compound  symmetry  system  functional  remark  energy quantum of the softest of the three localised fluorine vibrations with the host held fixed [meV]  intermediate ħω of the three localized F modes in a rigid host lattice [meV]  ħω_max of the three F modes (fixed host) [meV]
V  Im-3m  interstitial F, most stable site, F next to 6 V  r2SCAN  run without spin, though r2SCAN would give the crystal moments  35  35  71
Nb4N3  I4/mmm  interstitial F, most stable site, F takes a site of N and pushes that atom out, F next to 6 Nb and 6 N, host N displaced off the lattice sites  r2SCAN  -  24  28  36